Simulation summary

r2SCAN meta-GGA run on CaAgAlF6 in P-31c, No. 163 finished: average Bader charge of Ag = 0.78 e, average Bader charge of Ca = 1.72 e, average Bader charge of Al = 2.64 e, average Bader charge of F = -0.86 e
r2SCAN meta-GGA run on PdCuAl2 in P4/mmm, No. 123 finished: volume-normalised absorption cross-section of a small spherical particle in water over 400–700 nm = 15 μm²/μm³, volume-normalised absorption cross-section of a small spherical particle in water over 700–1350 nm = 5.4 μm²/μm³